Computed values

Within LAK on r²SCAN geometries, Mn-doped 3C-SiC (F-43m) with 3.12% of the C sites substituted (1.5×10²¹ cm⁻³) (periodic array of neutral dopants, undoped r2SCAN lattice, site symmetry m, no SOC) (remark: not checked against measurements; another form is close in energy, and other methods may prefer it; the valence band edge is ill-defined) is found to have a calculated Ē(lowest majority-spin Mn d gap level) − E_VBM of 0.28 eV, a calculated bottom of the lowest majority-spin Mn d level in the gap (above the valence band edge) of -0.57 eV, a calculated top of the lowest majority-spin Mn d-derived in-gap level above the valence band maximum of 0.68 eV, a filling of the lowest spin-majority Mn d state in the bandgap of 100 % and a share on Mn of the lowest majority-spin Mn d level in the gap of 62 %.